r2SCAN gives Zn dissolved in RuTi intermetallic (No. 221) (rich limits set by the pure elements or spontaneous vacancies, ignoring other compounds) (remark: this method missed its lab check; may not be converged with the cell's size; this route is in doubt) an activation energy for Ti-vacancy-mediated diffusion at equilibrium under Ru-rich conditions, referenced to the most stable site of 5.09 eV and an equilibrium E_a for Ti-vacancy-assisted diffusion from the ground-state site, Ti-rich of 7.97 eV.
PBEsol on r²SCAN geometries predicts that In dissolved in TiB2 (titanium boride) (No. 191) (rich limits set by the pure elements or spontaneous vacancies, ignoring other compounds) (remark: the same calculation in r2SCAN missed its lab check; may not be converged with the cell's size; this route is in doubt) has an equilibrium E_a for Ti-vacancy-assisted diffusion from the ground-state site, Ti-rich of 11.21 eV and an activation energy for Ti-vacancy-mediated diffusion at equilibrium under B-rich conditions, referenced to the most stable site of 7.77 eV.